First-principles data

r2SCAN meta-GGA predicts that a Si dangling bond (backed by three Si) near the interface of SiO2 on Si0.75Ge0.25(001) strained to Si (0.8 Å into the Si0.75Ge0.25 from interface 2, total charge 0, reaction: Si• + NH3 → Si-NH2 + H) (remark: one path at one site in one model; the bonds that change differ from those named; the released atom ends up bonded, not free; the products have a lower arrangement; not checked against measurements) has a final-state energy relative to the isolated neutral dangling bond and gas-phase NH3 of 0.40 eV.